r2SCAN gives TiTa5C4 [C2/m, no. 12] a volume-specific absorption cross-section σ_abs/V of a small sphere in H₂O (400–700 nm) of 12 μm²/μm³ and a volume-specific absorption cross-section σ_abs/V of a small sphere in H₂O (700–1350 nm) of 4.5 μm²/μm³. r2SCAN gives Hf2NbCo2 [Immm, no. 71] a volume-specific absorption cross-section σ_abs/V of a small sphere in H₂O (400–700 nm) of 12 μm²/μm³ and a volume-specific absorption cross-section σ_abs/V of a small sphere in H₂O (700–1350 nm) of 3.6 μm²/μm³. r2SCAN predicts that Ti4AuC3 [P63/mmc, no. 194] has a volume-specific absorption cross-section σ_abs/V of a small sphere in H₂O (400–700 nm) of 15 μm²/μm³ and a volume-specific absorption cross-section σ_abs/V of a small sphere in H₂O (700–1350 nm) of 5.1 μm²/μm³. r2SCAN gives Cr2P [P-62m, no. 189] a volume-specific absorption cross-section σ_abs/V of a small sphere in H₂O (400–700 nm) of 12 μm²/μm³ and a volume-specific absorption cross-section σ_abs/V of a small sphere in H₂O (700–1350 nm) of 6.0 μm²/μm³. r2SCAN gives Ga7Sn [I4/mmm] a volume-specific absorption cross-section σ_abs/V of a small sphere in H₂O (400–700 nm) of 2.4 μm²/μm³ and a volume-specific absorption cross-section σ_abs/V of a small sphere in H₂O (700–1350 nm) of 0.88 μm²/μm³. r2SCAN gives Pd2Cu3Au [Cmmm] a volume-specific absorption cross-section σ_abs/V of a small sphere in H₂O (400–700 nm) of 20 μm²/μm³ and a volume-specific absorption cross-section σ_abs/V of a small sphere in H₂O (700–1350 nm) of 4.8 μm²/μm³. r2SCAN gives V2Ru5Si [Pbam] a volume-specific absorption cross-section σ_abs/V of a small sphere in H₂O (400–700 nm) of 6.2 μm²/μm³ and a volume-specific absorption cross-section σ_abs/V of a small sphere in H₂O (700–1350 nm) of 2.0 μm²/μm³. r2SCAN predicts that BaAg2Ga3 [Cmcm] has a volume-specific absorption cross-section σ_abs/V of a small sphere in H₂O (400–700 nm) of 14 μm²/μm³ and a volume-specific absorption cross-section σ_abs/V of a small sphere in H₂O (700–1350 nm) of 3.5 μm²/μm³. r2SCAN predicts that Sr2AgZn3Si4 [P-4m2] has a volume-specific absorption cross-section σ_abs/V of a small sphere in H₂O (400–700 nm) of 13 μm²/μm³ and a volume-specific absorption cross-section σ_abs/V of a small sphere in H₂O (700–1350 nm) of 6.2 μm²/μm³. r2SCAN predicts that C15 Laves phase CeRh2 has a volume-specific absorption cross-section σ_abs/V of a small sphere in H₂O (400–700 nm) of 12 μm²/μm³ and a volume-specific absorption cross-section σ_abs/V of a small sphere in H₂O (700–1350 nm) of 2.7 μm²/μm³. r2SCAN gives V11Pt [Immm, no. 71] a volume-specific absorption cross-section σ_abs/V of a small sphere in H₂O (400–700 nm) of 11 μm²/μm³ and a volume-specific absorption cross-section σ_abs/V of a small sphere in H₂O (700–1350 nm) of 4.0 μm²/μm³. r2SCAN gives Mg2InN [R-3m, no. 166] a volume-specific absorption cross-section σ_abs/V of a small sphere in H₂O (400–700 nm) of 20 μm²/μm³ and a volume-specific absorption cross-section σ_abs/V of a small sphere in H₂O (700–1350 nm) of 2.0 μm²/μm³. r2SCAN predicts that BaY5Ag6 [Cmmm, no. 65] has a volume-specific absorption cross-section σ_abs/V of a small sphere in H₂O (400–700 nm) of 31 μm²/μm³ and a volume-specific absorption cross-section σ_abs/V of a small sphere in H₂O (700–1350 nm) of 8.2 μm²/μm³. r2SCAN gives CaY2Ag3 [P-3m1, no. 164] a volume-specific absorption cross-section σ_abs/V of a small sphere in H₂O (400–700 nm) of 40 μm²/μm³ and a volume-specific absorption cross-section σ_abs/V of a small sphere in H₂O (700–1350 nm) of 6.5 μm²/μm³. r2SCAN predicts that MnNiIr6 [P4/mmm, no. 123] has a volume-specific absorption cross-section σ_abs/V of a small sphere in H₂O (400–700 nm) of 7.2 μm²/μm³ and a volume-specific absorption cross-section σ_abs/V of a small sphere in H₂O (700–1350 nm) of 2.5 μm²/μm³. r2SCAN gives Ca2Ag3Ga [Cm, no. 8] a volume-specific absorption cross-section σ_abs/V of a small sphere in H₂O (400–700 nm) of 27 μm²/μm³ and a volume-specific absorption cross-section σ_abs/V of a small sphere in H₂O (700–1350 nm) of 5.3 μm²/μm³.